Calculated properties

With HISS, we obtain for a regular C-C bond plus S near the SiO<sub>2</sub>-on-4H-SiC interface, polar faces, model 4 (1.1 Å deep in 4H-SiC, interface 1, Si-face (0001) 4H-SiC/SiO<sub>2</sub>) (remark: one site in one model; the defect moves or rebonds away from this site; not checked against measurements) an E<sub>b</sub>(S) at constant q = +2 (vs. free S atom, E<sub>b</sub> > 0 means bound) of 1.64 eV, an E<sub>b</sub>(S) at constant q = +1 (vs. free S atom, E<sub>b</sub> > 0 means bound) of 2.46 eV, an E<sub>b</sub>(S) at constant q = 0 (vs. free S atom, E<sub>b</sub> > 0 means bound) of 1.39 eV, an E<sub>bind</sub> relative to an isolated S atom (Fermi energy at the 4H-SiC VBM, positive for exothermic binding) of 1.64 eV, a binding energy relative to an isolated S atom with the Fermi level at midgap of 4H-SiC (positive = bound) of 1.39 eV and a sulfur binding energy referenced to the isolated atom in the n-type limit (Fermi energy at the CBM of 4H-SiC, positive if favorable) of 1.39 eV.
With HISS, we obtain for an O vacancy with added S near the Al<sub>2</sub>O<sub>3</sub>/GaN(0001) interface (amorphous Al<sub>2</sub>O<sub>3</sub> on GaN(0001) (Ga face), interface no. 1, 0.8 Å from the interface into the Al<sub>2</sub>O<sub>3</sub>) (remark: one site in one model; a lower structure may be missing; includes a wider rearrangement of the stack; not checked against measurements) an E<sub>b</sub>(S) at constant q = +2 (vs. free S atom, E<sub>b</sub> > 0 means bound) of 1.86 eV and a binding energy with respect to free atomic sulfur (positive if favorable) for a Fermi level at the GaN valence band edge of 1.86 eV.
Calculations on S at an O vacancy near the interface of SiO<sub>2</sub> with Si-strained Si<sub>0.75</sub>Ge<sub>0.25</sub>(001) (in the Si<sub>0.75</sub>Ge<sub>0.25</sub>, 0.3 Å away from interface 1) with HISS (remark: one site in one model; not checked against measurements) yield an E<sub>b</sub>(S) at constant q = 0 (vs. free S atom, E<sub>b</sub> > 0 means bound) of 4.84 eV, a binding energy with respect to free atomic sulfur (positive if favorable) for a Fermi level at the Si<sub>0.75</sub>Ge<sub>0.25</sub> valence band edge of 4.84 eV, a S binding energy relative to the gas-phase atom (positive when bound, E<sub>F</sub> midway between the VBM and CBM of Si<sub>0.75</sub>Ge<sub>0.25</sub>) of 4.84 eV and a binding energy with respect to free atomic sulfur for a Fermi level at the Si<sub>0.75</sub>Ge<sub>0.25</sub> conduction-band edge (positive means favourable) of 4.84 eV.
With HISS, we obtain for a near-interface Si dangling bond (back bonds to two Si, one O) with S added, HfO<sub>2</sub>/SiO<sub>2</sub> on Si(001) (d = 0.6 Å into Si, interface 1: upper Si(001)/SiO<sub>2</sub>) (remark: one site in one model; the site was built around H, so may be tight; a lower structure may be missing; the passivant also bonds to other atoms; its rebonding leaves an atom further out short of a bond; not checked against measurements) an E<sub>b</sub>(S) at constant q = 0 (vs. free S atom, E<sub>b</sub> > 0 means bound) of 3.45 eV, a binding energy relative to an isolated S atom with the Fermi level at the Si valence band maximum (positive = bound) of 2.95 eV and a binding energy referenced to a single S atom in vacuum (Fermi level midway between the Si VBM and CBM, positive for exothermic binding) of 3.45 eV.